ordered LiCl0.75Br0.25 in C2/m, neutral vacancy on the Li sublattice (VLi) (next to 1 Br and 5 Cl), +3% biaxial strain in the (001) plane (cubic {311}), 32-atom supercell
functional: PBEsol
mean outward shift of the defect site's first shell of neighbours: 0.088 Å
largest shift of a host atom: 0.190 Å